DFT results

With r²SCAN+rVV10//rev-vdW-DF2, we obtain for cyclo[CH2CH2CH2CH2CH2CH] adsorbed on Ir(100) (remark: the same calculation in rev-vdW-DF2 missed its lab check) an E<sub>form</sub> using CH<sub>4</sub> gas and H<sub>2</sub> gas as references of 3.73 eV.
Calculations on Rh(C2H4)Cp adsorbed on Rh(100) with RPBE//rev-vdW-DF2 (remark: the same calculation in rev-vdW-DF2 missed its lab check; a bond is so stretched that an adsorbate may be little more than its pieces; a pose with a barely broken bond is lower; some starts fell apart, so it may be short-lived) yield an E<sub>form</sub> (ref. Rh(s), CH<sub>4</sub>(g), H<sub>2</sub>(g)) of 7.93 eV.